Calculated properties

Task: estimate the DFT (r2SCAN) result for an O atom (bonded to 2 In and 2 Zn; to 3 In and 1 Zn without the defect; 3.48 Å from the defect) at interstitial H (charge -1; as a hydroxyl; nearest metals Zn at 2.6 Å, Zn at 2.7 Å, Zn at 2.8 Å, In at 2.9 Å and In at 3.3 Å) in a-InGaZnO4 model prepared by cooling at 270 K/ps (remark: not checked against measurements; a learned potential made the glass; metals trap two of the electrons, and in HSE06 such forms are almost never as stable as charge +1; includes a lasting rearrangement of the glass; without the cell's charged background, about 0.2 eV higher per unit of positive charge; with the core hole its sign may differ).
Answer: O 1s binding energy shift in the initial-state approximation, relative to the O mean in the pristine film 0.13 eV and initial-state contribution to the O 1s binding energy shift, referenced to the same atom with no defect present 0.24 eV